Calculated properties

When an H atom (of a hydroxyl; nearest O at 0.984 and 1.81 Å; its O has Zn at 1.89 Å (which has 2 O), Zn at 1.97 Å (4 O)) at interstitial H (charge -1; as a hydroxyl; nearest metals Zn at 2.3 Å, Zn at 2.4 Å, Ga at 2.6 Å, Zn at 2.9 Å and Ga at 2.9 Å) in a-GaZnO (Ga:Zn = 1:1) is calculated with HSE06 on r²SCAN geometries (remark: such values missed their lab check, which had only other elements; a learned potential made the glass; metals trap two of the electrons; includes a lasting rearrangement of the glass), the C_Q(²H) is 0.239 MHz and the η (EFG) is 0.03. When an H atom (neighbours Ga at 1.55 Å (which has 4 O); nearest O at 2.56 and 2.61 Å) at an O vacancy holding one H (charge -1; as H on metal; the missing O was bonded to 1 In and 2 Ga; nearest metals Ga at 1.7 Å, Ga at 1.9 Å, In at 1.9 Å, In at 3.2 Å and In at 3.3 Å) in a-InGaO (In:Ga = 2:1) is calculated with HSE06 on r²SCAN geometries (remark: such values missed their lab check, which had only other elements; a learned potential made the glass; it may ionize in a larger cell; metals trap two of the electrons, and in HSE06 such forms are almost never as stable as charge +1), the C_Q(²H) is 0.076 MHz and the η (EFG) is 0.07. When an H atom (neighbours Zn at 1.66 Å (which has 3 O), In at 2.03 Å (5 O), In at 2.44 Å (5 O); nearest O at 2.71 and 2.76 Å) at an O vacancy holding two H (charge +2; as one H on metal and a hydroxyl; the missing O was bonded to 3 In and 1 Zn; nearest metals Zn at 1.8 Å, In at 2.2 Å, In at 2.3 Å, In at 2.8 Å and In at 3.0 Å) in amorphous In-Zn oxide (In:Zn = 1:1) is calculated with LAK on r²SCAN geometries (remark: such values missed their lab check, which had only other elements; a learned potential made the glass; the sign means little, as η is near 1), the C_Q(²H) is 0.042 MHz and the η (EFG) is 0.89. When an H atom (neighbours Zn at 1.76 Å (which has 4 O), Zn at 1.78 Å (4 O), In at 2.34 Å (5 O); nearest O at 2.77 and 2.77 Å) at an O vacancy holding one H (charge +1; as H on metal; the missing O was bonded to 1 In and 3 Zn; nearest metals Zn at 1.8 Å, Zn at 2.0 Å, In at 2.4 Å, Zn at 2.5 Å and Zn at 3.0 Å) in a-InZnO (In:Zn = 1:3) is calculated with r2SCAN meta-GGA (remark: such values missed their lab check, which had only other elements; a learned potential made the glass), the C_Q(²H) is -0.030 MHz and the η (EFG) is 0.78. When an H atom (neighbours Zn at 1.74 Å (which has 3 O), In at 1.85 Å (4 O); nearest O at 2.65 and 2.78 Å) at interstitial H (charge -1; as H on metal; nearest metals Zn at 1.7 Å, In at 1.9 Å, Zn at 2.8 Å, Zn at 3.0 Å and Zn at 3.4 Å) in amorphous In-Zn oxide (In:Zn = 2:1) is calculated with HSE06 on r²SCAN geometries (remark: such values missed their lab check, which had only other elements; a learned potential made the glass; usually not the lowest form at this charge; includes a lasting rearrangement of the glass), the C_Q(²H) is 0.065 MHz and the η (EFG) is 0.25. When an H atom (neighbours Ga at 1.63 Å (which has 4 O), In at 2.06 Å (5 O); nearest O at 2.39 and 2.68 Å) at an O vacancy with one H 2.9 Å away (charge -1; as H on metal; the missing O was bonded to 2 In and 2 Ga; the metals nearest to the vacant site are Zn at 0.9 Å, In at 2.2 Å, In at 2.4 Å, Ga at 2.6 Å and Zn at 3.4 Å) in a-InGaZnO (In:Ga:Zn = 2:3:1) is calculated with LAK on r²SCAN geometries (remark: such values missed their lab check, which had only other elements; a learned potential made the glass; metals trap two of the electrons, and in HSE06 such forms are almost never as stable as charge +1), the C_Q(²H) is 0.060 MHz and the η (EFG) is 0.40. When an H atom (neighbours Zn at 1.60 Å (which has 3 O), Zn at 1.77 Å (3 O); nearest O at 2.62 and 2.81 Å) at interstitial H (charge -1; as H on metal; nearest metals Zn at 1.6 Å, Zn at 1.8 Å, Zn at 2.9 Å, In at 3.3 Å and Ga at 3.5 Å) in a-InGaZnO (In:Ga:Zn = 1:2:1) is calculated with r2SCAN meta-GGA (remark: such values missed their lab check, which had only other elements; a learned potential made the glass; usually not the lowest form at this charge; includes a lasting rearrangement of the glass), the C_Q(²H) is 0.074 MHz and the η (EFG) is 0.20. We ran LAK on r²SCAN geometries on an H atom (neighbours In at 1.87 Å (which has 5 O), In at 1.94 Å (5 O), In at 2.33 Å (5 O); nearest O at 2.37 and 2.40 Å) at interstitial H (charge -1; as H on metal; nearest metals In at 1.9 Å, In at 1.9 Å, In at 2.3 Å, In at 3.0 Å and Zn at 3.6 Å) in a-InZnO (In:Zn = 5:1) (remark: such values missed their lab check, which had only other elements; a learned potential made the glass; usually not the lowest form at this charge) and found that its C_Q(²H) is -0.040 MHz and its η (EFG) is 0.74. We ran HSE06 on r²SCAN geometries on an H atom (of a hydroxyl; nearest O at 0.987 and 1.75 Å; its O has Zn at 2.09 Å (which has 4 O), In at 2.19 Å (6 O), In at 2.36 Å (6 O)) at interstitial H (charge -1; as a hydroxyl; nearest metals Zn at 2.5 Å, Ga at 2.7 Å, In at 2.7 Å, Zn at 2.7 Å and In at 2.9 Å) in amorphous In-Ga-Zn oxide (In:Ga:Zn = 3:1:1) (remark: such values missed their lab check, which had only other elements; a learned potential made the glass; it may ionize in a larger cell; metals trap two of the electrons, and in HSE06 such forms are almost never as stable as charge +1) and found that its C_Q(²H) is 0.230 MHz and its η (EFG) is 0.06. We ran HSE06 on r²SCAN geometries on an H atom (neighbours Zn at 1.68 Å (which has 3 O), In at 2.05 Å (5 O); nearest O at 2.76 and 2.81 Å) at an O vacancy holding one H (charge +1; as H on metal; the missing O was bonded to 2 In, 1 Ga and 1 Zn; nearest metals In at 2.0 Å, Zn at 2.1 Å, In at 2.4 Å, Ga at 3.0 Å and Ga at 3.3 Å) in a-InGaZnO (In:Ga:Zn = 1:3:2) (remark: such values missed their lab check, which had only other elements; a learned potential made the glass) and found that its C_Q(²H) is 0.047 MHz and its η (EFG) is 0.56. We ran HSE06 on r²SCAN geometries on an H atom (neighbours Zn at 1.68 Å (which has 3 O), Zn at 1.77 Å (4 O); nearest O at 2.55 and 2.73 Å; H at 1.73 Å) at two interstitial H from a split H2 (charge 0; as one H on metal and a hydroxyl; the metals nearest to either H are Zn at 1.7 Å, Zn at 1.8 Å, In at 2.7 Å, Zn at 2.7 Å and Zn at 2.7 Å) in a-InGaZnO (In:Ga:Zn = 5:1:6) (remark: such values missed their lab check, which had only other elements; a learned potential made the glass) and found that its C_Q(²H) is 0.046 MHz and its η (EFG) is 0.81. We ran HSE06 on r²SCAN geometries on an H atom (of a hydroxyl; nearest O at 0.985 and 1.96 Å; its O has Ga at 1.88 Å (which has 4 O), Zn at 2.03 Å (4 O)) at interstitial H (charge -1; as a hydroxyl; nearest metals Zn at 2.2 Å, Zn at 2.4 Å, Ga at 2.4 Å, Zn at 2.7 Å and Zn at 2.8 Å) in a-InGaZnO (In:Ga:Zn = 1:3:6) (remark: such values missed their lab check, which had only other elements; a learned potential made the glass; metals trap two of the electrons, and in HSE06 such forms are almost never as stable as charge +1; includes a lasting rearrangement of the glass) and found that its C_Q(²H) is 0.236 MHz and its η (EFG) is 0.02. When an H atom (of a hydroxyl; nearest O at 1.007 and 1.60 Å; its O has Ga at 1.97 Å (which has 5 O), In at 2.22 Å (6 O), In at 2.36 Å (6 O)) at interstitial H (charge -1; as a hydroxyl; nearest metals Ga at 2.4 Å, In at 2.7 Å, Ga at 2.8 Å, Ga at 3.0 Å and Ga at 3.0 Å) in a-InGaZnO (In:Ga:Zn = 3:2:1) is calculated with LAK on r²SCAN geometries (remark: such values missed their lab check, which had only other elements; a learned potential made the glass; metals trap two of the electrons, and in HSE06 such forms are almost never as stable as charge +1), the C_Q(²H) is 0.174 MHz and the η (EFG) is 0.11. We ran r2SCAN meta-GGA on an H atom (of a hydroxyl; nearest O at 1.011 and 1.63 Å; its O has Zn at 1.95 Å (which has 4 O), Zn at 2.07 Å (4 O), Zn at 2.17 Å (4 O)) at interstitial H (charge +1; as a hydroxyl; nearest metals Zn at 2.3 Å, Zn at 2.4 Å, Zn at 2.8 Å, Zn at 2.8 Å and Zn at 2.8 Å) in a-InZnO (In:Zn = 1:5) (remark: such values missed their lab check, which had only other elements; a learned potential made the glass) and found that its C_Q(²H) is 0.169 MHz and its η (EFG) is 0.10. When an H atom (neighbours Zn at 1.74 Å (which has 4 O), In at 1.85 Å (4 O); nearest O at 2.42 and 2.50 Å) at an O vacancy with one H 2.4 Å away (charge -1; as H on metal; the missing O was bonded to 2 Ga and 1 Zn; the metals nearest to the vacant site are Zn at 1.4 Å, Ga at 1.4 Å, Ga at 2.0 Å, Zn at 3.4 Å and Zn at 3.7 Å) in melt-quenched amorphous InGaZnO4 (quench rate 3 K/ps) is calculated with HSE06 on r²SCAN geometries (remark: such values missed their lab check, which had only other elements; a learned potential made the glass; it may ionize in a larger cell; metals trap two of the electrons, and in HSE06 such forms are almost never as stable as charge +1; the sign means little, as η is near 1), the C_Q(²H) is 0.040 MHz and the η (EFG) is 0.92. When an H atom (neighbours Ga at 1.59 Å (which has 3 O), In at 2.18 Å (5 O); nearest O at 2.45 and 2.55 Å) at an O vacancy holding one H (charge -1; as H on metal; the missing O was bonded to 2 In and 1 Ga; nearest metals In at 1.8 Å, In at 1.8 Å, Ga at 2.1 Å, In at 3.1 Å and Ga at 3.2 Å) in a-InGaZnO (In:Ga:Zn = 4:2:3) is calculated with r2SCAN meta-GGA (remark: such values missed their lab check, which had only other elements; a learned potential made the glass; it may ionize in a larger cell; metals trap two of the electrons, and in HSE06 such forms are almost never as stable as charge +1), the C_Q(²H) is 0.077 MHz and the η (EFG) is 0.05. When an H atom (neighbours Zn at 1.64 Å (which has 4 O), Zn at 1.71 Å (3 O); nearest O at 2.58 and 2.64 Å) at interstitial H (charge -1; as H on metal; nearest metals Zn at 1.6 Å, Zn at 1.7 Å, In at 2.9 Å, In at 2.9 Å and Zn at 3.0 Å) in a-InGaZnO (In:Ga:Zn = 1:1:4) is calculated with LAK on r²SCAN geometries (remark: such values missed their lab check, which had only other elements; a learned potential made the glass; usually not the lowest form at this charge), the C_Q(²H) is 0.063 MHz and the η (EFG) is 0.47. When an H atom (neighbours In at 1.80 Å (which has 5 O), In at 2.18 Å (4 O); nearest O at 2.54 and 2.55 Å) at an O vacancy with one H 4.0 Å away (charge -1; as H on metal; the missing O was bonded to 4 In; the metals nearest to the vacant site are In at 1.7 Å, In at 1.9 Å, In at 2.0 Å, Zn at 3.7 Å and Ga at 3.8 Å) in a-InGaZnO (In:Ga:Zn = 4:1:1) is calculated with LAK on r²SCAN geometries (remark: such values missed their lab check, which had only other elements; a learned potential made the glass; metals trap two of the electrons, and in HSE06 such forms are almost never as stable as charge +1), the C_Q(²H) is 0.061 MHz and the η (EFG) is 0.20.